First-principles data

At the HSE12 level, a neutral Mg vacancy (12-fold site) in Mg2Rh in Cmcm (36-atom cell) shows a density of states within about 0.4 eV of the Fermi energy of 0.221 states/eV per atom.
According to DFT-r2SCAN, Al$_2$InN$_2$As in Cm, no. 8 has a density of states within about 0.4 eV of the Fermi energy of 0.047 states/eV per atom.
At the DFT-HSE06 level, platinum replacing palladium (site 2 of 3) in Cu$_3$Au$_2$Pd$_3$ in Pmmm, no. 47 (on 1 of 12 sublattice sites) shows a density of states within about 0.4 eV of the Fermi energy of 0.304 states/eV per atom.
At the DFT-PBEsol level, Pd$_2$Pt$_{13}$Al in Amm2, no. 38 (middle dopant pair) shows a density of states within about 0.4 eV of the Fermi energy of 1.277 states/eV per atom.
According to SCAN+rVV10, Sc$_5$Si$_3$ in P6$_3$/mcm, no. 193 has a density of states within about 0.4 eV of the Fermi energy of 0.605 states/eV per atom.
At the DFT-HSE06 level, neutral oxygen at an interstitial site in Al$_4$CoRh$_3$ in P4/mmm, no. 123 (32 atoms per supercell) shows a density of states within about 0.4 eV of the Fermi energy of 0.163 states/eV per atom, a spin polarisation in the vicinity of the Fermi level of 24.38 %, a net μ$_{spin}$ per cell of 2.386 μ_B and a maximum site-projected spin moment of 1.189 μ_B.
According to HSE12s, silver replacing nickel (4-fold site) in GaNi$_3$Ca$_2$Si$_4$ in C222, no. 21 (on 1 of 9 sublattice sites) has a density of states within about 0.4 eV of the Fermi energy of 0.270 states/eV per atom.
According to DFT-HSE06, Ti substituting for Pt in fluorite-type PtAl2 in Fm-3m (1 in 8) has a density of states within about 0.4 eV of the Fermi energy of 0.378 states/eV per atom.